Simulation summary

At the r2SCAN+rVV10 level, Pa2N3Cl (C2/m) shows a phonon contribution to the Helmholtz free energy (T = 50 K) of 57 meV per atom, a phonon contribution to the Helmholtz free energy (T = 100 K) of 54 meV per atom, a phonon contribution to the Helmholtz free energy (T = 200 K) of 42 meV per atom, a phonon contribution to the Helmholtz free energy (T = 298 K) of 22 meV per atom, a phonon contribution to the Helmholtz free energy (T = 600 K) of -79 meV per atom and a phonon contribution to the Helmholtz free energy (T = 1000 K) of -269 meV per atom.

At the r2SCAN with spin–orbit coupling level, CdGeYb (P6̄2m) (remark: The undoped crystal's own electrons and holes change the coefficient by 10 μV/K or more up to 10²¹ per cm³ at 300 K, up to 10²¹ at 600 K and up to 10²¹ at 900 K, and the second set's often at heavier doping and lower temperature too. Those values, of which some even have their sign reversed, hang on the overlap, and on giving electrons and holes the same relaxation time. r2SCAN can close a real gap) shows a S (undoped, τ ∝ 1/DOS, 300 K) of -73 uV/K, a S (undoped, τ ∝ 1/DOS, 600 K) of -73 uV/K and a S (undoped, τ ∝ 1/DOS, 900 K) of -76 uV/K.

According to r2SCAN with spin–orbit coupling, Lu2Ta2O7 (Fd-3m) (remark: The undoped crystal's own electrons and holes change the coefficient by 10 μV/K or more up to 10²⁰ per cm³ at 300 K, up to 10²¹ at 600 K and up to 10²¹ at 900 K, and the second set's often at heavier doping and lower temperature too. Those values hang on the overlap, and on giving electrons and holes the same relaxation time. r2SCAN can close a real gap. HSE06 gives these bands no gap) has an intrinsic Seebeck coefficient at 300 K of 23 uV/K, an intrinsic Seebeck coefficient at 600 K of 10 uV/K and an intrinsic Seebeck coefficient at 900 K of 15 uV/K.

According to HSE06 with spin–orbit coupling, p-type conduction in Au₂O₄Sr (I4₁/a) has a Seebeck coefficient at 900 K and a carrier concentration of 1e+18 cm⁻³ of 866 uV/K, a Seebeck coefficient at 900 K and a carrier concentration of 1e+19 cm⁻³ of 668 uV/K, a Seebeck coefficient at 900 K and a carrier concentration of 1e+20 cm⁻³ of 470 uV/K and a Seebeck coefficient at 900 K and a carrier concentration of 1e+21 cm⁻³ of 275 uV/K.